Crystal, Symmetry, Case, Theory, Remark, Formation energy with Fermi level in mid gap [eV]
Y3O4Br, Cmcm, "Zr on Y's site, site 4c at 0 0.38 0.25, in the growth that favours it most", r2SCAN with HSE06 band edges, further charges may be stable, -1.23
O₄ScV, Cmcm, "vanadium interstitial, defect formation energy minimized over growth conditions", r2SCAN with HSE06 band edges, -, 0.20
Al₂CaF₂O₈Sr₅, Fmm2, "vacant F site, defect formation energy minimized over growth conditions", r2SCAN with HSE06 band edges, -, 0.36
Bi₇O₁₈Ta₃, P1, "N incorporated on the O sublattice, under growth conditions most conducive to the defect, on the 1a site at (0.12, 0.51, 0.43)", r2SCAN with HSE06 band edges, -, 2.71